Computed values

## Rb2Na4AsP (space group Pmm2)
DFT-PBEsol results
bulk modulus: 16 GPa

## BiAg3Ca4 (space group R-3m)
DFT-HSE06 results
bulk modulus: 34 GPa

## Nb8Ta3 (space group C2/m)
DFT-PBEsol results
bulk modulus: 189 GPa

## PtMo5Nb6 (space group Immm)
DFT-PBEsol results
bulk modulus: 236 GPa